{"compound": "single Cd atom on suspended graphene with a one-ring pore (six C atoms removed) and N substituted at its 6 rim sites", "system": "at the site where it adsorbs", "method": "r2SCAN+rVV10", "remark": "the spin state depends on the k-mesh", "Hirshfeld magnetic moment of Cd [Bohr magnetons]": 0.02, "net magnetic moment (spin) [Bohr magnetons]": 0.98}